First-principles data

Task: estimate the r2SCAN meta-GGA result for TlC4O2F2 (space group P-1).
Answer: longest Tl bond length in the first coordination shell 3.303 Å